crystal  space group  theory  mixing energy relative to Li₂CdGeS₄ and Li₂ZnGeS₄ in the I-42m structure [meV per atom]
Li4ZnCdGe2S8  Amm2  r²SCAN  5.821